Relaxed structures from a DFT study of HCO adsorbed on Rh(111) precovered with 1.9 acac per nm²

They can include metastable forms and reference structures, such as a clean host or a free molecule. Learned potentials proposed many of the starting structures, and made any amorphous part.

A slab (C16H22O7Rh100), relaxed in rev-vdW-DF2 with the first 50 atoms held:
145
Lattice="13.4753 0 0 -6.7377 11.67 0 0 0 25" pbc="T T F"
Rh 0 1.556 6
Rh 2.695 1.556 6
Rh 5.39 1.556 6
Rh 8.085 1.556 6
Rh 10.78 1.556 6
Rh -1.347 3.89 6
Rh 1.348 3.89 6
Rh 4.043 3.89 6
Rh 6.738 3.89 6
Rh 9.433 3.89 6
Rh -2.695 6.224 6
Rh 0 6.224 6
Rh 2.695 6.224 6
Rh 5.39 6.224 6
Rh 8.085 6.224 6
Rh -4.043 8.558 6
Rh -1.347 8.558 6
Rh 1.348 8.558 6
Rh 4.043 8.558 6
Rh 6.738 8.558 6
Rh -5.39 10.892 6
Rh -2.695 10.892 6
Rh 0 10.892 6
Rh 2.695 10.892 6
Rh 5.39 10.892 6
Rh 1.348 0.778 8.2
Rh 4.043 0.778 8.2
Rh 6.738 0.778 8.2
Rh 9.433 0.778 8.2
Rh 12.128 0.778 8.2
Rh 0 3.112 8.2
Rh 2.695 3.112 8.2
Rh 5.39 3.112 8.2
Rh 8.085 3.112 8.2
Rh 10.78 3.112 8.2
Rh -1.347 5.446 8.2
Rh 1.348 5.446 8.2
Rh 4.043 5.446 8.2
Rh 6.738 5.446 8.2
Rh 9.433 5.446 8.2
Rh -2.695 7.78 8.2
Rh 0 7.78 8.2
Rh 2.695 7.78 8.2
Rh 5.39 7.78 8.2
Rh 8.085 7.78 8.2
Rh -4.043 10.114 8.2
Rh -1.347 10.114 8.2
Rh 1.348 10.114 8.2
Rh 4.043 10.114 8.2
Rh 6.738 10.114 8.2
Rh 0.006 0.001 10.348
Rh 1.353 2.337 10.346
Rh 8.088 4.665 10.348
Rh -0.001 9.336 10.346
Rh 5.392 9.334 10.339
Rh 8.085 0.008 10.355
Rh 10.785 0.026 10.364
Rh 4.039 2.342 10.424
Rh 6.747 2.333 10.422
Rh 9.439 2.326 10.377
Rh -2.69 4.663 10.359
Rh 0.004 4.677 10.36
Rh 2.702 4.676 10.375
Rh 5.386 4.662 10.358
Rh -1.353 6.993 10.366
Rh 1.36 7.032 10.415
Rh 4.024 6.992 10.362
Rh 6.736 6.998 10.351
Rh 9.402 7.001 10.413
Rh -5.37 9.321 10.364
Rh -2.705 9.337 10.376
Rh 2.695 9.342 10.351
Rh -4.032 11.667 10.356
Rh -1.352 11.666 10.425
Rh -1.328 2.327 10.451
Rh 2.694 1.615 12.547
Rh 5.39 1.558 12.531
Rh 1.346 3.916 12.496
Rh 6.788 3.866 12.544
Rh 9.445 3.887 12.5
Rh 5.388 6.263 12.545
Rh -1.364 8.562 12.495
Rh 4.066 8.563 12.5
Rh 6.725 8.574 12.503
Rh -5.417 10.866 12.537
Rh -0.049 10.866 12.548
Rh 2.725 10.875 12.539
Rh 5.384 10.861 12.497
Rh 0.044 1.547 12.596
Rh 10.809 1.524 12.587
Rh -1.339 3.862 12.579
Rh -2.675 6.217 12.622
Rh -0.036 6.239 12.63
Rh 8.076 6.185 12.587
Rh 2.687 6.261 12.577
Rh -4.068 8.541 12.593
Rh 1.322 8.589 12.592
Rh 8.103 1.526 12.718
Rh 4.054 3.926 12.713
Rh -2.731 10.897 12.72
C -1.363 5.823 14.192
O 1.457 1.228 14.255
O 7.046 5.093 14.268
O 0.89 10.008 14.263
O -1.335 4.582 14.547
C 5.784 5.623 14.497
C 1.98 10.838 14.493
C -5.09 11.539 14.486
O 10.501 1.535 14.611
O 2.837 5.99 14.614
O -3.841 8.821 14.624
C 8.287 0.593 14.664
C 4.76 4.542 14.665
C -3.636 11.227 14.662
C 9.22 1.667 14.864
C 3.363 4.815 14.864
C -3.131 9.9 14.869
H -1.39 6.568 15.017
H 3.68 0.365 15.133
H 7.305 0.716 15.144
H 5.142 3.628 15.143
H 6.556 7.503 15.224
H 3.224 9.231 15.22
H 6.377 11.232 15.216
H 1.489 3.813 15.263
H 9.289 3.787 15.258
H -1.242 8.921 15.26
C 5.798 6.755 15.503
C 2.954 10.262 15.498
C -6.066 10.97 15.494
H 4.812 7.234 15.563
H 7.508 9.879 15.556
H 3.861 10.877 15.557
H 2.935 2.869 15.735
C 8.839 2.873 15.679
H 7.753 3.006 15.749
C 2.51 3.878 15.675
C -1.895 9.689 15.704
H -1.31 10.61 15.823
H 6.062 6.351 16.498
H 2.473 10.235 16.494
H -5.855 11.407 16.488
H 9.263 2.742 16.691
H 2.422 4.301 16.691
H -2.215 9.325 16.696

A slab (C16H22O7Rh100), relaxed in rev-vdW-DF2 with the first 50 atoms held:
145
Lattice="13.4753 0 0 -6.7377 11.67 0 0 0 25" pbc="T T F"
Rh 0 1.556 6
Rh 2.695 1.556 6
Rh 5.39 1.556 6
Rh 8.085 1.556 6
Rh 10.78 1.556 6
Rh -1.347 3.89 6
Rh 1.348 3.89 6
Rh 4.043 3.89 6
Rh 6.738 3.89 6
Rh 9.433 3.89 6
Rh -2.695 6.224 6
Rh 0 6.224 6
Rh 2.695 6.224 6
Rh 5.39 6.224 6
Rh 8.085 6.224 6
Rh -4.043 8.558 6
Rh -1.347 8.558 6
Rh 1.348 8.558 6
Rh 4.043 8.558 6
Rh 6.738 8.558 6
Rh -5.39 10.892 6
Rh -2.695 10.892 6
Rh 0 10.892 6
Rh 2.695 10.892 6
Rh 5.39 10.892 6
Rh 1.348 0.778 8.2
Rh 4.043 0.778 8.2
Rh 6.738 0.778 8.2
Rh 9.433 0.778 8.2
Rh 12.128 0.778 8.2
Rh 0 3.112 8.2
Rh 2.695 3.112 8.2
Rh 5.39 3.112 8.2
Rh 8.085 3.112 8.2
Rh 10.78 3.112 8.2
Rh -1.347 5.446 8.2
Rh 1.348 5.446 8.2
Rh 4.043 5.446 8.2
Rh 6.738 5.446 8.2
Rh 9.433 5.446 8.2
Rh -2.695 7.78 8.2
Rh 0 7.78 8.2
Rh 2.695 7.78 8.2
Rh 5.39 7.78 8.2
Rh 8.085 7.78 8.2
Rh -4.043 10.114 8.2
Rh -1.347 10.114 8.2
Rh 1.348 10.114 8.2
Rh 4.043 10.114 8.2
Rh 6.738 10.114 8.2
Rh -0.001 4.671 10.346
Rh 1.352 7.005 10.349
Rh 6.743 6.997 10.346
Rh -5.383 9.335 10.347
Rh 2.692 9.336 10.339
Rh 0.029 0.006 10.407
Rh 2.705 0.001 10.352
Rh 10.789 0.001 10.354
Rh 1.336 2.331 10.374
Rh 4.049 2.342 10.364
Rh 6.735 2.306 10.386
Rh 9.438 2.31 10.419
Rh 12.123 2.326 10.365
Rh 2.721 4.66 10.381
Rh 5.395 4.666 10.359
Rh 8.083 4.651 10.356
Rh 10.774 4.676 10.382
Rh -1.358 7.009 10.372
Rh 4.06 7.026 10.422
Rh 9.425 6.972 10.406
Rh -2.69 9.332 10.352
Rh -0.025 9.329 10.396
Rh 5.398 9.346 10.352
Rh -1.353 11.668 10.416
Rh 1.353 11.652 10.388
Rh 2.676 1.596 12.492
Rh -1.336 3.914 12.505
Rh 1.343 3.919 12.516
Rh 9.434 3.89 12.518
Rh 0.021 6.215 12.502
Rh 2.684 6.231 12.521
Rh -4.059 8.549 12.532
Rh 1.322 8.531 12.507
Rh 6.74 8.587 12.488
Rh 2.676 10.85 12.51
Rh -2.714 10.945 12.542
Rh 5.419 10.885 12.548
Rh 0.013 1.572 12.589
Rh 5.373 1.592 12.572
Rh 8.099 1.561 12.586
Rh 6.749 3.893 12.56
Rh -2.717 6.212 12.601
Rh 8.046 6.225 12.591
Rh 5.386 6.316 12.552
Rh 4.013 8.59 12.605
Rh -5.358 10.889 12.595
Rh 10.803 1.565 12.688
Rh 4.04 3.922 12.702
Rh -1.36 8.555 12.701
Rh -0.002 10.903 12.684
O 6.568 5.944 14.269
O 3.557 10.061 14.269
O -3.92 10.539 14.281
C 6.357 4.591 14.507
C -3.692 9.185 14.495
C 4.643 10.9 14.5
C 0.429 11.511 14.452
C 10.948 0.654 14.645
O 7.799 0.905 14.646
O -0.322 1.632 14.614
O 5.094 1.891 14.584
O -2.417 6.492 14.616
C 4.897 4.291 14.651
C -2.232 8.9 14.65
C 11.861 1.744 14.835
C 4.359 2.968 14.8
C -1.698 7.579 14.823
H 9.956 0.781 15.096
H 4.315 5.106 15.103
H -1.667 9.716 15.119
H 2.514 1.894 15.157
H -1.643 3.886 15.173
H 0.144 6.524 15.209
H 7.797 8.685 15.187
H 8.344 4.295 15.283
H 5.785 9.283 15.333
H 0.12 10.943 15.36
C 7.306 4.033 15.543
C -4.633 8.549 15.492
C 5.592 10.346 15.537
H 6.538 10.904 15.547
C 3.084 2.742 15.574
H 7.21 2.943 15.622
C 11.433 2.959 15.619
H 2.442 3.633 15.586
C -0.43 7.373 15.615
H 9.047 7.474 15.581
H 0.21 8.266 15.619
H 10.34 3.038 15.692
H 7.07 4.491 16.523
H -4.492 9.032 16.478
H 5.12 10.424 16.535
H 3.352 2.475 16.613
H -1.619 2.874 16.636
H -0.707 7.123 16.655

A slab (C16H22O7Rh100), relaxed in rev-vdW-DF2 with the first 50 atoms held:
145
Lattice="13.4753 0 0 -6.7377 11.67 0 0 0 25" pbc="T T F"
Rh 0 1.556 6
Rh 2.695 1.556 6
Rh 5.39 1.556 6
Rh 8.085 1.556 6
Rh 10.78 1.556 6
Rh -1.347 3.89 6
Rh 1.348 3.89 6
Rh 4.043 3.89 6
Rh 6.738 3.89 6
Rh 9.433 3.89 6
Rh -2.695 6.224 6
Rh 0 6.224 6
Rh 2.695 6.224 6
Rh 5.39 6.224 6
Rh 8.085 6.224 6
Rh -4.043 8.558 6
Rh -1.347 8.558 6
Rh 1.348 8.558 6
Rh 4.043 8.558 6
Rh 6.738 8.558 6
Rh -5.39 10.892 6
Rh -2.695 10.892 6
Rh 0 10.892 6
Rh 2.695 10.892 6
Rh 5.39 10.892 6
Rh 1.348 0.778 8.2
Rh 4.043 0.778 8.2
Rh 6.738 0.778 8.2
Rh 9.433 0.778 8.2
Rh 12.128 0.778 8.2
Rh 0 3.112 8.2
Rh 2.695 3.112 8.2
Rh 5.39 3.112 8.2
Rh 8.085 3.112 8.2
Rh 10.78 3.112 8.2
Rh -1.347 5.446 8.2
Rh 1.348 5.446 8.2
Rh 4.043 5.446 8.2
Rh 6.738 5.446 8.2
Rh 9.433 5.446 8.2
Rh -2.695 7.78 8.2
Rh 0 7.78 8.2
Rh 2.695 7.78 8.2
Rh 5.39 7.78 8.2
Rh 8.085 7.78 8.2
Rh -4.043 10.114 8.2
Rh -1.347 10.114 8.2
Rh 1.348 10.114 8.2
Rh 4.043 10.114 8.2
Rh 6.738 10.114 8.2
Rh 9.442 2.335 10.346
Rh 5.393 9.327 10.346
Rh 0.001 0.005 10.35
Rh 2.701 0.006 10.351
Rh 1.346 2.334 10.362
Rh 4.053 2.348 10.364
Rh 6.76 2.33 10.382
Rh -2.685 4.672 10.359
Rh 0.019 4.659 10.4
Rh 2.691 4.664 10.369
Rh 5.377 4.677 10.398
Rh 8.088 4.681 10.361
Rh -1.346 6.992 10.367
Rh 1.349 7.01 10.372
Rh 4.044 6.993 10.371
Rh 6.733 7.006 10.381
Rh 9.416 7.019 10.383
Rh -2.706 9.33 10.371
Rh 0.003 9.335 10.366
Rh 2.679 9.32 10.366
Rh -5.396 9.36 10.399
Rh -1.324 11.654 10.375
Rh 1.351 11.661 10.353
Rh 4.04 11.664 10.352
Rh 12.118 2.332 10.455
Rh 5.4 1.546 12.508
Rh 6.748 3.885 12.501
Rh 9.426 3.919 12.501
Rh 2.667 6.233 12.503
Rh -1.356 8.586 12.505
Rh 4.051 8.562 12.506
Rh -2.671 10.903 12.5
Rh 2.708 10.867 12.541
Rh 5.372 10.853 12.494
Rh -0.071 1.505 12.555
Rh 2.721 1.536 12.55
Rh 10.733 1.549 12.605
Rh 8.082 1.621 12.551
Rh -1.356 3.854 12.587
Rh 4.048 3.868 12.576
Rh -2.674 6.236 12.614
Rh -0.027 6.231 12.62
Rh 5.375 6.239 12.598
Rh 8.087 6.219 12.609
Rh -4.021 8.595 12.57
Rh 1.345 8.552 12.596
Rh 6.744 8.558 12.635
Rh -5.41 10.925 12.59
Rh 1.373 3.872 12.69
Rh 0.013 10.901 12.715
C -1.361 5.841 14.177
O 0.841 0.684 14.275
O 9.297 1.234 14.262
C 1.926 1.517 14.501
O -4.602 8.909 14.5
C 2.357 11.544 14.491
O 3.729 3.838 14.593
O -1.397 4.604 14.558
C 7.687 8.277 14.609
O 1.072 8.835 14.623
C 1.502 2.944 14.65
O 5.55 6.203 14.678
C 7.868 6.784 14.669
C 0.9 11.247 14.658
C 2.444 4.01 14.827
C 0.366 9.927 14.842
C 6.769 5.899 14.957
H -1.326 6.599 14.991
H 7.065 0.395 15.116
H 0.507 3.09 15.093
H 8.827 6.5 15.126
H 2.545 6.143 15.171
H -1.555 8.98 15.176
H 4.359 11.222 15.232
H -3.632 11.558 15.268
H 6.305 3.851 15.422
H 6.692 10.027 15.386
C 2.896 0.941 15.511
H 3.83 1.519 15.53
H 5.729 8.511 15.537
H 3.219 9.868 15.545
C 3.323 10.961 15.499
C 2.085 5.243 15.616
C 6.735 8.947 15.584
C -0.899 9.736 15.642
H 8.038 4.294 15.694
H 1 5.384 15.694
H -1.465 10.671 15.748
C 6.998 4.64 15.752
H 2.433 0.976 16.516
H 3.104 11.385 16.497
H 2.511 5.132 16.629
H 7.135 8.801 16.606
H -0.621 9.366 16.645
H 6.76 4.865 16.807

A slab (C16H22O7Rh100), relaxed in rev-vdW-DF2 with the first 50 atoms held:
145
Lattice="13.4753 0 0 -6.7377 11.67 0 0 0 25" pbc="T T F"
Rh 0 1.556 6
Rh 2.695 1.556 6
Rh 5.39 1.556 6
Rh 8.085 1.556 6
Rh 10.78 1.556 6
Rh -1.347 3.89 6
Rh 1.348 3.89 6
Rh 4.043 3.89 6
Rh 6.738 3.89 6
Rh 9.433 3.89 6
Rh -2.695 6.224 6
Rh 0 6.224 6
Rh 2.695 6.224 6
Rh 5.39 6.224 6
Rh 8.085 6.224 6
Rh -4.043 8.558 6
Rh -1.347 8.558 6
Rh 1.348 8.558 6
Rh 4.043 8.558 6
Rh 6.738 8.558 6
Rh -5.39 10.892 6
Rh -2.695 10.892 6
Rh 0 10.892 6
Rh 2.695 10.892 6
Rh 5.39 10.892 6
Rh 1.348 0.778 8.2
Rh 4.043 0.778 8.2
Rh 6.738 0.778 8.2
Rh 9.433 0.778 8.2
Rh 12.128 0.778 8.2
Rh 0 3.112 8.2
Rh 2.695 3.112 8.2
Rh 5.39 3.112 8.2
Rh 8.085 3.112 8.2
Rh 10.78 3.112 8.2
Rh -1.347 5.446 8.2
Rh 1.348 5.446 8.2
Rh 4.043 5.446 8.2
Rh 6.738 5.446 8.2
Rh 9.433 5.446 8.2
Rh -2.695 7.78 8.2
Rh 0 7.78 8.2
Rh 2.695 7.78 8.2
Rh 5.39 7.78 8.2
Rh 8.085 7.78 8.2
Rh -4.043 10.114 8.2
Rh -1.347 10.114 8.2
Rh 1.348 10.114 8.2
Rh 4.043 10.114 8.2
Rh 6.738 10.114 8.2
Rh 0.007 0.001 10.348
Rh 8.086 -0.001 10.342
Rh 1.352 2.342 10.35
Rh 5.389 9.332 10.348
Rh 10.787 0.01 10.353
Rh -1.318 2.338 10.411
Rh 4.03 2.325 10.384
Rh 6.744 2.318 10.383
Rh 9.441 2.334 10.357
Rh -0.01 4.672 10.403
Rh 2.697 4.68 10.368
Rh 5.396 4.651 10.353
Rh 8.107 4.661 10.383
Rh 10.779 4.657 10.366
Rh -4.045 7.009 10.377
Rh -1.34 6.992 10.364
Rh 1.356 7.004 10.389
Rh 4.047 6.991 10.399
Rh 6.727 6.984 10.374
Rh -5.374 9.323 10.365
Rh -2.699 9.339 10.363
Rh 0.009 9.329 10.359
Rh 2.693 9.36 10.404
Rh -4.042 11.663 10.356
Rh -1.371 11.657 10.379
Rh 5.368 1.534 12.506
Rh 8.017 1.514 12.54
Rh 1.373 3.899 12.504
Rh -2.714 6.234 12.498
Rh 8.08 6.226 12.511
Rh -1.355 8.559 12.487
Rh 4.068 8.598 12.518
Rh 6.731 8.568 12.52
Rh -5.41 10.867 12.549
Rh -0.035 10.876 12.498
Rh 5.392 10.88 12.502
Rh 0.031 1.538 12.592
Rh 10.805 1.54 12.558
Rh 2.695 1.613 12.553
Rh -1.351 3.88 12.582
Rh 4.066 3.893 12.626
Rh 6.731 3.869 12.603
Rh -0.018 6.243 12.585
Rh 2.696 6.243 12.62
Rh 5.405 6.271 12.598
Rh -4.061 8.549 12.595
Rh 1.325 8.589 12.575
Rh 2.681 10.929 12.596
Rh 9.417 3.875 12.684
Rh -2.711 10.885 12.693
C 5.429 4.245 14.16
O 8.929 0.679 14.264
O 1.51 1.2 14.29
C 9.989 1.547 14.499
O 5.488 5.488 14.542
C -4.999 11.517 14.505
C 9.517 2.961 14.641
O -1.757 3.918 14.583
O -3.74 8.819 14.607
C -3.539 11.225 14.65
O 0.116 6.234 14.684
O 1.598 8.664 14.669
C 10.422 4.063 14.791
C 2.514 6.44 14.785
C -3.008 9.9 14.811
C 1.258 5.714 14.929
H 5.42 3.494 14.981
C 2.547 7.88 14.997
H 3.78 0.369 15.105
H 8.525 3.069 15.101
H -2.992 6.202 15.129
H 3.38 5.921 15.205
H -1.158 8.826 15.157
H 6.497 11.078 15.247
H 0.472 3.736 15.307
H 4.476 11.656 15.32
C 10.946 1.027 15.547
H 2.264 3.871 15.507
C -5.932 10.894 15.521
H 11.857 1.639 15.587
C 1.299 4.38 15.634
C 10.015 5.298 15.555
H 8.925 5.432 15.576
H 3.817 9.504 15.607
C -1.724 9.679 15.572
H 7.718 9.812 15.585
H -1.08 10.569 15.572
H 4.609 7.879 15.664
C 3.676 8.438 15.825
H 10.45 1.052 16.536
H -5.743 11.352 16.511
H 10.389 5.2 16.591
H -1.982 9.421 16.615
H 1.154 4.581 16.712
H 3.4 8.335 16.891
